Q: What does DD-r2SCAN give for C on O's site next to La on Hf's site in monoclinic HfO2 (P21/c) (on the O site with 3 Hf neighbours at a mean 2.08 Å, net spin 0 μB at charge +3 and 1 μB at charge +2) (remark: it has rearranged away from the named sites; the host also self-traps holes; such values missed their lab check)?
A: The vertical emission energy for radiative hole capture at charge state +2 is 1.81 eV and the vertical optical transition energy for hole ionization at q = +3 is 4.78 eV.

Q: What does HISS give for a Si_C-H_i pair in diamond (C) (net spin 1 μB at charge 0 and 0 μB at charge -1, in a metastable form at charge -1) (remark: the pair isn't bound at some charges; such values missed their lab check)?
A: The Eem^vert (e⁻ capture, initial q = 0) is 1.55 eV, the vertical optical ionization energy, electron to the conduction band, initial charge state -1 is 1.91 eV, the vertical emission energy for radiative hole capture at charge state -1 is 4.11 eV and the vertical optical transition energy for hole ionization at q = 0 is 4.47 eV.

Task: estimate the HISS result for a Co_Y center in cubic O3Y2 (on the Y site with 6 O neighbours at a mean 2.28 Å, net spin 3 μB at charge +1 and 4 μB at charge 0, in a metastable form at charge +1) (remark: the same atoms are lower as another defect; such values missed their lab check).
Answer: Eem^vert (e⁻ capture, initial q = +1) 4.28 eV

Q: What does HSE06 give for an As_O center in corundum (Al2O3) (net spin 1 μB at charge +4 and 0 μB at charge +3) (remark: it has rearranged away from the named sites; an unsure charge correction; such energies were too low in their lab check)?
A: The Eem^vert (e⁻ capture, initial q = +4) is 3.50 eV, the vertical optical ionization energy, electron to the conduction band, initial charge state +3 is 6.68 eV, the vertical emission energy for radiative hole capture at charge state +3 is 1.43 eV and the vertical optical transition energy for hole ionization at q = +4 is 4.61 eV.